First-principles data

Formula & Symmetry & Case & Theory & Electron affinity (EA) [eV] \\
\hline
HgCdTe2 & Pmn21 & (100) surface, ending in HgCdTe2 over HgCdTe2, from the bulk band edges & r2SCAN+rVV10 & 4.86 \\
CuGaSeS(110) surface & I2_12_12_1 & outermost layer CuGaS2, subsurface CuGaSe2, from the bulk band edges & DFT (r2SCAN) & 4.33 \\